Task: estimate the r2SCAN result for NbNi₉Al₂ in P4/mmm (remark: doubtful).
Answer: electronic DOS in a window of about ±0.4 eV centered on the Fermi energy 0.481 states/eV per atom

Q: What does optB88-vdW give for Mo3ReS8 in Pmm2 (+2% biaxial strain in the (010) plane) (remark: doubtful)?
A: The electronic DOS in a window of about ±0.4 eV centered on the Fermi energy is 0.267 states/eV per atom.

Task: estimate the PBEsol result for MoRu₁₁ in R32.
Answer: electronic DOS in a window of about ±0.4 eV centered on the Fermi energy 0.891 states/eV per atom

Task: estimate the PBEsol result for MnZnPI in Cm (+2.25% equibiaxial strain in (010)).
Answer: electronic DOS in a window of about ±0.4 eV centered on the Fermi energy 0.194 states/eV per atom and largest single-site spin moment (m_max) 4.003 μB